First-principles data

* clean AlN(101̄0) surface, surface Al atom (bonded to 3 N, and to Cl of the adsorbate; 0.1 Å above the adsorbate-free surface's top heavy atom) beside reacted MoO2Cl2 (split into ClMoO2 (on Al and N) and Cl (on Al)), areal coverage of 1.08 per square nanometer: r2SCAN+rVV10 (remark: other products may be lower) d_min(Al–N) 1.79 Å, max. Al-N bond distance 1.95 Å, Al–Cl(ads) bond length 2.14 Å